Calculations on an O atom (bonded to 1 In and 2 Ga; to 2 In and 2 Ga without the defect; 3.88 Å from the defect) at an O vacancy holding one H (charge -1; as H on metal; the missing O was bonded to 1 In, 1 Ga and 2 Zn; nearest metals Ga at 1.9 Å, Zn at 2.4 Å, Zn at 2.5 Å, In at 2.9 Å and Ga at 3.4 Å) in InGaZnO4 (amorphous, quench rate = 270 K/ps) with r²SCAN (remark: not checked against measurements; a learned potential made the glass; it may ionize in a larger cell; metals trap two of the electrons, and in HSE06 such forms are almost never as stable as charge +1; without the cell's charged background, about 0.2 eV higher per unit of positive charge; with the core hole its sign may differ) yield an O 1s XPS binding energy shift (initial-state approximation) referenced to the mean of all O sites in the defect-free film of 0.14 eV and an O 1s binding energy shift in the initial-state approximation, relative to the same atom without the defect of 0.21 eV.